Simulation summary

Task: estimate the MACE-MPA-0 (machine-learned potential) result for Al1 Ga2 In1 O6 (No. 164) (biaxial ε_∥ = -0.75%, (10-10) plane).
Answer: total energy per atom referenced to zero strain 0.869 meV per atom and mean in-plane normal stress in the tension-positive convention -1.699 GPa

Task: estimate the DFT-PBE result for Ag1 Au2 N1 (No. 123) (biaxial ε_∥ = +1%, (001) plane) (remark: doubtful: it includes the strain energy of another functional's geometry).
Answer: total energy per atom referenced to zero strain -7.123 meV per atom

Q: What does MACE-MPA-0 (machine-learned potential) give for Ga2 O6 Zn3 (No. 160) (+3% [11-20]/[1-100] shear strain)?
A: The total energy per atom referenced to zero strain is 1.178 meV per atom and the shearing stress (τ) is 1.084 GPa.

Q: What does MACE-MPA-0+D3(BJ) (machine-learned potential) give for In1 N4 Sc2 Y1 (No. 160) (-3.6% biaxial (0001) strain at constant perpendicular cell length)?
A: The total energy per atom referenced to zero strain is 52.18 meV per atom and the mean in-plane normal stress in the tension-positive convention is -20.55 GPa.

Q: What does DFT-PBE give for hexagonal close-packed lutecium (-2.25% [0001] uniaxial strain) (remark: doubtful)?
A: The total energy per atom referenced to zero strain is 4.790 meV per atom.

Q: What does PET-OMat-S (machine-learned potential) give for CdCu3SnSiO8 (R3m) (-1% biaxial strain in the (0001) plane)?
A: The total energy per atom referenced to zero strain is 1.287 meV per atom and the mean in-plane normal stress in the tension-positive convention is -1.760 GPa.

Task: estimate the CHGNet 0.3.0 (machine-learned potential) result for orthorhombic dinickel germanide (biaxial ε_∥ = +0.75%, (010) plane).
Answer: total energy per atom referenced to zero strain 0.381 meV per atom and mean in-plane normal stress in the tension-positive convention 0.698 GPa

Q: What does MEAM (force field) give for Co4 Fe9 Mn3 (No. 47) (-0.75% [001] uniaxial strain)?
A: The total energy per atom referenced to zero strain is 0.228 meV per atom and the uniaxial stress σ (positive in tension) is -0.845 GPa.

Task: estimate the PET-OMAD-S (machine-learned potential) result for S5 Se3 Sn4 (No. 8) (-4.5% biaxial (100) strain at constant perpendicular cell length).
Answer: total energy per atom referenced to zero strain 31.16 meV per atom and mean in-plane normal stress in the tension-positive convention -5.205 GPa

Task: estimate the DFT-PBE result for C2 Si1 Ti1 (No. 156) (+3% [1-100] uniaxial strain).
Answer: total energy per atom referenced to zero strain 8.797 meV per atom and uniaxial stress σ (positive in tension) 8.224 GPa

Task: estimate the GFN1-xTB (tight binding) result for Al2 As1 P1 (No. 156) (+2.4% [0001]/[1-100] shear strain).
Answer: total energy per atom referenced to zero strain 1.011 meV per atom and shearing stress (τ) 0.628 GPa

Q: What does PET-OMAD-S (machine-learned potential) give for a freestanding sheet of Ge1 S6 Ta1 V1 (uniaxial strain ε_yy = +1.5%, y in-plane and ⊥ shortest lattice vector)?
A: The total energy per atom referenced to zero strain is -1.888 meV per atom and the 2D uniaxial stress σ (positive in tension) is 0.126 N/m.

Task: estimate the MACE-MPA-0 (machine-learned potential) result for Ge2 La1 Ru2 (No. 139) (biaxial ε_∥ = -1%, (110) plane).
Answer: total energy per atom referenced to zero strain 2.988 meV per atom and mean in-plane normal stress in the tension-positive convention -2.524 GPa

Q: What does EAM (force field) give for Ag2 Co9 Cu1 (No. 6) (+4.5% [100]/[010] shear strain)?
A: The total energy per atom referenced to zero strain is 4.466 meV per atom and the shearing stress (τ) is 2.566 GPa.

Q: What does SevenNet-l3i5 (machine-learned potential) give for Au1 Co1 Nb1 Y1 (No. 38) (-0.75% [001] uniaxial strain)?
A: The total energy per atom referenced to zero strain is 0.086 meV per atom and the uniaxial stress σ (positive in tension) is -0.194 GPa.

Q: What does DFT-PBEsol give for Ag1 K5 S3 (No. 189) (biaxial ε_∥ = -1.5%, (0001) plane)?
A: The total energy per atom referenced to zero strain is 3.058 meV per atom and the mean in-plane normal stress in the tension-positive convention is -1.005 GPa.

Q: What does CHGNet 0.3.0 (machine-learned potential) give for C (Fd-3m) (-2% biaxial strain in the (001) plane)?
A: The total energy per atom referenced to zero strain is 8.417 meV per atom and the mean in-plane normal stress in the tension-positive convention is -12.33 GPa.

Task: estimate the MACE-MPA-0 (machine-learned potential) result for zinc-blende GaSb (F-43m) (+4.5% biaxial strain in the (001) plane, other dimensions held).
Answer: total energy per atom referenced to zero strain 37.27 meV per atom and mean in-plane normal stress in the tension-positive convention 4.052 GPa

Q: What does DFT-PBE give for Bi2 Fe1 O6 Ru1 (No. 146) (+3% biaxial (0001) strain at constant perpendicular cell length) (remark: doubtful)?
A: The total energy per atom referenced to zero strain is 23.61 meV per atom and the mean in-plane normal stress in the tension-positive convention is 9.054 GPa.

Task: estimate the MACE-MPA-0 (machine-learned potential) result for Ge1 O4 Si1 (No. 109) (+1% uniaxial deformation along [110], cell otherwise fixed).
Answer: total energy per atom referenced to zero strain 0.910 meV per atom and uniaxial stress σ (positive in tension) 3.254 GPa

Task: estimate the CHGNet 0.3.0 (machine-learned potential) result for PtHgIn (P3m1) (-2.4% biaxial strain in the (0001) plane).
Answer: total energy per atom referenced to zero strain 3.165 meV per atom and mean in-plane normal stress in the tension-positive convention -0.942 GPa

Task: estimate the MACE-MPA-0 (machine-learned potential) result for a freestanding sheet of FeSe (iron monoselenide) (uniaxial Δa/a_0 = +2% at fixed transverse dimensions, with a the shortest lattice vector).
Answer: total energy per atom referenced to zero strain 1.501 meV per atom and 2D uniaxial stress σ (positive in tension) 0.730 N/m

Q: What does MACE-MPA-0 (machine-learned potential) give for CdGeO3 (cadmium metagermanate) (No. 167) (biaxial ε_∥ = -1%, (0001) plane)?
A: The total energy per atom referenced to zero strain is 2.878 meV per atom and the mean in-plane normal stress in the tension-positive convention is -4.368 GPa.

Q: What does DFT-PBE give for AlN (aluminium nitride) (+3.6% [0001]/[1-100] shear strain)?
A: The total energy per atom referenced to zero strain is 4.819 meV per atom and the shearing stress (τ) is 4.030 GPa.

Q: What does MACE-MPA-0+D3(BJ) (machine-learned potential) give for wurtzite-derived zinc silicon nitride (-0.75% [100] uniaxial strain)?
A: The total energy per atom referenced to zero strain is 0.530 meV per atom and the uniaxial stress σ (positive in tension) is -2.175 GPa.

Task: estimate the DFT (r2SCAN) result for TaWAl10 (P312) (-1.2% uniaxial strain along [11-20]).
Answer: total energy per atom referenced to zero strain 1.480 meV per atom and uniaxial stress σ (positive in tension) -2.576 GPa

Q: What does MACE-MPA-0+D3(BJ) (machine-learned potential) give for Mo1 Se2 Te2 W1 (No. 156) (-1.6% [1-100] uniaxial strain)?
A: The total energy per atom referenced to zero strain is 2.345 meV per atom and the uniaxial stress σ (positive in tension) is -2.083 GPa.

Q: What does PET-MAD-S 1.6 (machine-learned potential) give for In1 N5 Sc4 (No. 166) (+1.5% biaxial (10-10) strain at constant perpendicular cell length)?
A: The total energy per atom referenced to zero strain is 7.738 meV per atom and the mean in-plane normal stress in the tension-positive convention is 6.862 GPa.

Q: What does DFT-PBEsol give for In1 Nb2 O8 Sc1 (No. 3) (+3% [001]/[010] shear strain)?
A: The total energy per atom referenced to zero strain is 2.086 meV per atom and the shearing stress (τ) is 1.837 GPa.

Q: What does DFT (LDA) give for Hg4 Se1 Te3 (No. 215) (+1.6% uniaxial deformation along [110], cell otherwise fixed)?
A: The total energy per atom referenced to zero strain is 1.765 meV per atom and the uniaxial stress σ (positive in tension) is 1.138 GPa.

Task: estimate the DFT-PBEsol result for a sheet of WMoSe3Te (+0.75% uniaxial strain along a shortest lattice vector).
Answer: total energy per atom referenced to zero strain 0.539 meV per atom and 2D uniaxial stress σ (positive in tension) 0.821 N/m

Task: estimate the PET-OMAD-S (machine-learned potential) result for Ga4 N1 P3 (No. 115) (+2.25% [100]/[001] shear strain).
Answer: total energy per atom referenced to zero strain 1.846 meV per atom and shearing stress (τ) 1.493 GPa